Computed values

According to HSE06-D3(BJ)//r2SCAN+rVV10, the reaction O-H* + RuCp2 → O-Ru(C5H5)* + CpH (RuCp2 = bis(cyclopentadienyl)ruthenium) at a full inhibitor layer of acetic acid (bound by AcOH + OH* → C2H3O2* + H2O; 0.7 per nm²) on amorphous SiO2 with a methylated surface, used as a model of SiOCH, having 2.8 Si-CH3 and 1.4 OH per square nanometer (slab cell with a surface area of 1.45 nm²) (remark: not checked against measurements; one patch of a glass that a learned potential made; the slab may have a lower form) has a transition-state energy (relative to the separated reactants) of 2.09 eV, an activation barrier (from the adsorbed state) of 2.74 eV, a shift of the transition-state energy by the inhibitor (inhibited less uninhibited surface, each at its best site) of 0.63 eV, a reaction energy (from the separated reactants to the adsorbed products) of 1.30 eV and a reaction energy (from the separated reactants to the separated products) of 2.60 eV.